Calculated properties

We ran r2SCAN+rVV10 and r2SCAN on ZnMoO₄ [C2/c] and found that its dimensionless Fröhlich coupling strength for electrons is 4.65, its electron polaron binding energy Ep is 283 meV, its Frohlich coupling strength for holes is 3.08, its polaron binding energy for holes is 182 meV, its polaron mass for holes is 3.3 m_e and its average LO phonon energy is 57 meV.